First-principles data

formula; space group; system; functional; remark; result
Zr3Co3Zn2Hg; Amm2; -1.5% biaxial strain in the (001) plane; PBEsol; -; "lattice parameter a 6.540 Å; lattice constant b 11.80 Å; c-axis lattice parameter 7.152 Å; ρ 9.406 g/cm³; mean NN distance 2.538 Å; smallest first-neighbour distance of zirconium 2.614 Å"
PdMoNb6; I4/mmm, #139; -; PBEsol; -; calculated electronic band gap 0.00 eV
Fe5Co3; Pmm2, #25; -; PBEsol; doubtful: it relaxed to a cell whose proportions differ from the given one's by over 8%; formation energy per atom 0.02 eV per atom
Zn2CdMgO4; R3m, #160; +2% biaxial strain in the (11-20) plane; LDA; -; "hole eff. mass (directional harmonic avg.) 0.486 m₀; total energy per atom referenced to zero strain 6.377 meV atom⁻¹; average of the two in-plane principal stresses (tension taken as positive) 4.213 GPa"
Pt4CoCuAl6; I4/mmm; -; r2SCAN; -; volume per atom 13.6 Å³/atom
Cu5PtCo; Cm, #8; -; PBEsol; -; net magnetic moment μ 0.24 μB per atom
ZrCeSbO6; P312, #149; -; PBEsol; -; formation energy per atom -2.70 eV per atom
NiFePt10; P2/m, #10; -; PET-OMat-S (machine-learned potential); not the ground state; lowest q = 0 optical phonon frequency ν_opt (minus sign if imaginary) -34.70 cm-1
iridium diboride (IrB2); Pmmn, #59; -; TPSS; -; formation energy per atom -0.06 eV per atom
Rh5Ir5Mn2; Pmmm, #47; +3% shear strain between [010] and [100]; r2SCAN; -; "electronic density of states near the Fermi level (within about 0.4 eV) 0.953 states/eV per atom; spin polarisation of the electronic states near the Fermi level 26.03 %; maximum local spin moment 3.468 μB"
CuNi2Ca2; Immm, #71; -; PBEsol; -; ΘD (elastic) 336.9 K
TiMo2TaSe8; P-6m2; -; GFN1-xTB (tight binding); "doubtful: it relaxed to a cell whose proportions differ from the given one's by over 8%; without LO-TO splitting"; highest optical phonon frequency at Γ 284 cm-1
IrCoAl2; P4/mmm; +3% biaxial strain in the (001) plane; PET-OMat-S (machine-learned potential); -; volume per atom 13.2 Å³/atom
Al6CuRh; P-6m2, #187; -; PBEsol; -; formation energy per atom -0.28 eV per atom
Rb2GeClBr3; Immm, #71; on the lattice of Cs2GeClBr3; HSE06; -; "calculated smallest direct gap 1.919 eV; optical transition energy (median) 6.005 eV"
RhCs2Cl4IBr; I4mm, #107; -; BEEF-vdW; doubtful: it includes the strain energy of another functional's geometry; formation energy per atom -1.29 eV per atom
Rb2TeCl4Br2; I4/mmm; +1.6% uniaxial strain along [110]; CHGNet 0.3.0 (machine-learned potential); -; volume per atom 34.4 Å³/atom
Co2Pd2GeSi; P4mm; -; PBEsol; -; "ρ 8.890 g/cm³; mean NN distance 2.285 Å; lattice parameter a 3.652 Å; c-axis lattice parameter 6.042 Å; mean Pd-site bond distance (CN = 12) 2.631 Å"
TaB12; Fm-3m, #225; -; PBEsol; without LO-TO splitting; highest optical phonon frequency at Γ 1153 cm-1
cobalt diphosphide (CoP2); Pa-3, #205; -; PBEsol; -; lowest q = 0 optical phonon frequency ν_opt (minus sign if imaginary) -67.28 cm-1
AlK2H5; P4/mmm, #123; -; PET-OMat-S (machine-learned potential); -; compression modulus 19 GPa
Pt4Pd; C2/m, #12; at 4 GPa; r2SCAN; -; volume per atom 15.0 Å³/atom
CuPt5; Cmmm, #65; -; SevenNet-l3i5 (machine-learned potential); -; volume per atom 15.1 Å³/atom
Ba2ScFeO6; P4/mmm; spins parallel; PBEsol; -; calculated electronic band gap 0.00 eV